Calculated properties

* K2ZrSi3O9·H2O (P212121): DFT (r2SCAN) H–O nearest-neighbor distance 0.98 Å, Si–O nearest-neighbor distance 1.60 Å, Zr–O nearest-neighbor distance 2.05 Å, K–O nearest-neighbor distance 2.70 Å
* Fe₁₂Pr₂P₇ (P3, No. 143): DFT (r2SCAN) Fe–P nearest-neighbor distance 2.22 Å, Pr–P nearest-neighbor distance 2.90 Å
* CoPbTlCl₅ (C2/c, No. 15): r2SCAN+U+rVV10 Co–Cl nearest-neighbor distance 2.28 Å, Pb–Cl nearest-neighbor distance 2.77 Å, Tl–Cl nearest-neighbor distance 3.01 Å
* Pt₆Rh₅Fe (Immm, No. 71): DFT (r2SCAN) Rh–Pt nearest-neighbor distance 2.69 Å, Fe–Rh nearest-neighbor distance 2.70 Å, nearest-neighbour spacing d(Rh–Rh) 2.70 Å, Fe–Pt nearest-neighbor distance 2.71 Å
* IrRh₅Fe₂ (I4/mmm, No. 139): DFT (r2SCAN) Fe–Ir nearest-neighbor distance 2.67 Å, Fe–Rh nearest-neighbor distance 2.67 Å, nearest-neighbour spacing d(Rh–Rh) 2.67 Å
* hexagonal Na₃Sb (P6₃/mmc, No. 194): r2SCAN+rVV10 Na–Sb nearest-neighbor distance 3.06 Å
* Zn₂PtPd₉ (P4/mmm, No. 123): DFT (r2SCAN) nearest-neighbour spacing d(Pd–Pd) 2.73 Å, Pd–Zn nearest-neighbor distance 2.73 Å, Pd–Pt nearest-neighbor distance 2.74 Å
* K2Mn2US6 (C2/m): DFT (r2SCAN) Mn–S nearest-neighbor distance 2.47 Å, U–S nearest-neighbor distance 2.61 Å, K–S nearest-neighbor distance 3.12 Å
* SrCo4As12 (Im-3): DFT (r2SCAN) Co–As nearest-neighbor distance 2.38 Å, Sr–As nearest-neighbor distance 3.16 Å
* ReNa₂F₆ (P4₂/mnm, No. 136): DFT (r2SCAN) Re–F nearest-neighbor distance 1.96 Å, Na–F nearest-neighbor distance 2.25 Å
* VCr5Si2 (P-4m2): DFT (r2SCAN) nearest-neighbour spacing d(Cr–Cr) 2.25 Å, V–Cr nearest-neighbor distance 2.26 Å, Cr–Si nearest-neighbor distance 2.52 Å
* Ga₂AgRbBr₈ (P3̄, No. 147): r2SCAN+rVV10 Ga–Br nearest-neighbor distance 2.33 Å, Ag–Br nearest-neighbor distance 2.84 Å, Rb–Br nearest-neighbor distance 3.84 Å
* Cr23C6-type Al₃Co₂₀B₆: DFT (r2SCAN) Co–B nearest-neighbor distance 2.05 Å, Co–Al nearest-neighbor distance 2.39 Å
* AlTe (R3m, No. 160): r2SCAN+rVV10 nearest-neighbour spacing d(Al–Al) 2.56 Å, Al–Te nearest-neighbor distance 2.67 Å
* ZrCuAgIn (F-43m): DFT (r2SCAN) Ag–In nearest-neighbor distance 2.85 Å, Cu–In nearest-neighbor distance 2.85 Å, Zr–Cu nearest-neighbor distance 2.85 Å
* Ga₉Pt₂La₃ (Immm, No. 71): DFT (r2SCAN) Pt–Ga nearest-neighbor distance 2.56 Å, nearest-neighbour spacing d(Ga–Ga) 2.64 Å, La–Ga nearest-neighbor distance 3.13 Å
* GaPd₃Y₂Ge₄ (P4̄m2, No. 115): DFT (r2SCAN) Pd–Ge nearest-neighbor distance 2.42 Å, Ga–Ge nearest-neighbor distance 2.58 Å, Y–Ge nearest-neighbor distance 3.08 Å
* Zn₂Ni₅Ge (I4/mmm, No. 139): DFT (r2SCAN) Ni–Ge nearest-neighbor distance 2.46 Å, nearest-neighbour spacing d(Ni–Ni) 2.46 Å, Ni–Zn nearest-neighbor distance 2.48 Å
* Al₂CuIr₂FeTi₂ (P4̄m2, No. 115): DFT (r2SCAN) Ti–Fe nearest-neighbor distance 2.59 Å, Ti–Ir nearest-neighbor distance 2.59 Å, Cu–Al nearest-neighbor distance 2.61 Å, Fe–Al nearest-neighbor distance 2.61 Å, Ir–Al nearest-neighbor distance 2.61 Å
* Li4ZnRuO6 (C2): DFT (r2SCAN) Ru–O nearest-neighbor distance 1.91 Å, Zn–O nearest-neighbor distance 2.03 Å, Li–O nearest-neighbor distance 2.05 Å
* LaAgSbH (P4/nmm): DFT (r2SCAN) La–H nearest-neighbor distance 2.52 Å, Ag–Sb nearest-neighbor distance 2.86 Å
* C₈H₁₁BF₄N₆O₂ (P1̄, No. 2): r2SCAN+rVV10 H–N nearest-neighbor distance 1.01 Å, C–H nearest-neighbor distance 1.08 Å, C–O nearest-neighbor distance 1.24 Å, C–N nearest-neighbor distance 1.31 Å, B–F nearest-neighbor distance 1.39 Å
* AuLa₃C (C2/m, No. 12): DFT (r2SCAN) La–C nearest-neighbor distance 2.54 Å, La–Au nearest-neighbor distance 3.15 Å
* Gd3Mg3HgGa2 (P-62m): DFT (r2SCAN) Mg–Ga nearest-neighbor distance 2.83 Å, Mg–Hg nearest-neighbor distance 2.89 Å, Gd–Ga nearest-neighbor distance 3.14 Å